- zinc blende gallium monoarsenide [F-43m, No. 216], copper on the gallium site next to a hydrogen interstitial defect, charge -1, C3v symmetry, local vibrational mode: the highest of 2, mainly a stretch of As-H: PBEsol at r²SCAN's lattice (remark: rough, as the stretch pulls hard on its neighbours) harmonic wavenumber for a supercell of 64 lattice sites with single-k-point sampling 1939 1/cm
- reaction SiCH3* → CH3* + Si* on Si-terminated IrSi(011) (axes b < a < c) precovered with 12.7 Si per nm², cell cross-section 1.57 nm^2: r²SCAN+rVV10//rev-vdW-DF2 (remark: the same calculation in rev-vdW-DF2 missed its lab check on clean surfaces' barriers; the surface itself rearranges) forward activation barrier from the adsorbed reactant 1.90 eV, reverse reaction barrier with respect to separately adsorbed products 2.12 eV
- gaseous NbF4(OtBu), name: (tert-butoxo)tetrafluoroniobium: G0W0@ωB97X-D3(BJ)//ωB97X-D3(BJ) (remark: not checked against measurements) BE of occupied level 1 (levels counted from the highest, degeneracies grouped) 12.1 eV, BE of occupied level 2 (levels counted from the highest, degeneracies grouped) 13.7 eV, BE of occupied level 3 (levels counted from the highest, degeneracies grouped) 13.9 eV, BE of occupied level 4 (levels counted from the highest, degeneracies grouped) 14.0 eV, BE of occupied level 5 (levels counted from the highest, degeneracies grouped) 14.3 eV, BE of occupied level 6 (levels counted from the highest, degeneracies grouped) 14.4 eV
- Sb2Te3 (diantimony tritelluride), Te primary knock-on atom (PKA), tetradymite structure, 3-fold coordinated by Sb, 140-atom supercell at 0 K, r2SCAN+rVV10 lattice constants, recoil ~3° from [000-1] and 121° from a bond direction, impact parameter 2.2 Å with the Sb atom 4.8 Å ahead, single trajectory at 10.9 eV recoil energy: r²SCAN molecular dynamics kinetic energy of the primary knock-on atom at 78.57 fs 3.69 eV, kinetic energy of the primary knock-on atom at 121.07 fs 2.12 eV, kinetic energy of the primary knock-on atom at 179.05 fs 0.23 eV, kinetic energy of the primary knock-on atom at 261.55 fs 0.05 eV, kinetic energy of the primary knock-on atom at 396.55 fs 0.23 eV, kinetic energy of the primary knock-on atom at 591.55 fs 0.21 eV
- prereaction complex for gas-phase formation of Si(OCH3)3(OCHO) and CH3OH from Si(OCH3)4 and HCOOH by protonolysis, spin singlet: ωB97X-D3(BJ) r(H–O) for the bond made in the reaction 1.70 angstrom, Mayer bond order of the H–O bond formed in the reaction 0.08
- reconstructed F-terminated amorphous Al2O3, one impact of a neutral 25 eV Ar atom, incidence normal to the surface, impact site 0.1 Å from the uppermost Al atom, passing 0.84 Å from F sitting 1.3 Å above the top and 0.10 Å from Al sitting at the top, target at 0 K: r²SCAN+rVV10 on r²SCAN geometries (remark: not checked against measurements; one trajectory, not a mean; a learned potential made the glass) energy of the relaxed post-impact slab and all outgoing species at rest, relative to the initial slab plus the isolated projectile 1.40 eV
- solid Rh(C6H8)(C5H4Me) (C6H8 has SMILES C1=CCCC=C1), molecular solid, space group: P21/c, formula units per primitive cell: 4, packing: hypothetical, from the Ir analog: r²SCAN-D4//rev-vdW-DF2 (remark: the same calculation in rev-vdW-DF2 missed its lab check on differences between like compounds) Δ_subH at 298 K 88.8 kJ mol⁻¹
- F-43m SiGe host with oxygen incorporated at 1.56% of the germanium lattice positions (3.7×10²⁰ cm⁻³), ordered alloy, periodic array of neutral dopants, at the undoped r2SCAN lattice, site symmetry mm2, no spin-orbit coupling: LAK on r²SCAN geometries (remark: not checked against measurements) height of the L valley above the bottom of the conduction band in the pure host 0.451 eV, Δ(EL − Ec) of the L conduction valley on doping 0.036 eV
- amorphous InGaZnO_x (In/Ga/Zn molar ratio 3/2/1), O atom (bonded to 3 In and 1 Ga; to 2 In and 1 Ga without the defect; 3.96 Å from the defect) at interstitial H (charge -1; as a hydroxyl; nearest metals Ga at 2.3 Å, Ga at 2.5 Å, In at 2.6 Å, In at 3.1 Å and In at 3.2 Å): LAK on r²SCAN geometries (remark: such values missed their lab check; a learned potential made the glass; metals trap two of the electrons, and in HSE06 such forms are almost never as stable as charge +1; includes a lasting rearrangement of the glass) ¹⁷O quadrupolar coupling constant C_Q -1.88 MHz
- N-doped Pca2₁ Hf0.5Zr0.5O2 with N substituting on 3.12% of the anion sublattice and compensating O vacancies on 1.56% of O sites, (111) epitaxial film, biaxial strain of 0%, alloy modelled by one Hf16Zr16O61N2 SQS, spatially uniform switching where the spacer layers turn polar and the polar layers turn into spacers: r²SCAN+rVV10 (remark: this method missed its lab check; real films switch at far lower fields) theoretical intrinsic coercivity from the steepest slope of the polarization-reversal path, forward 12.5 MV/cm, backward intrinsic coercive field (maximum-slope estimate from the switching path) 8.8 MV/cm
- gas-phase formation of Ni(CH3O)2 and HCl from Ni(CH3O)Cl and CH3OH by protonolysis: collision-limit rate theory on ωB97M-V//ωB97X-D3(BJ) (remark: this method missed its lab check on rates; no saddle was found, and the real rate may be far lower) base-10 logarithm of an upper bound on the probability of reaction per collision (100 °C, high-pressure limit) -11.5, base-10 logarithm of an upper bound on the probability of reaction per collision (200 °C, high-pressure limit) -9.4, base-10 logarithm of an upper bound on the probability of reaction per collision (300 °C, high-pressure limit) -8.1, base-10 logarithm of an upper bound on the probability of reaction per collision (400 °C, high-pressure limit) -7.1
- gas-phase formation of Si(OCH3)4 and CH4 from Si(CH3)(OCH3)3 and CH3OH by protonolysis: PBE0-D3(BJ)//ωB97X-D3(BJ) enthalpy change from reactants to products at 298 K -109.2 kJ mol⁻¹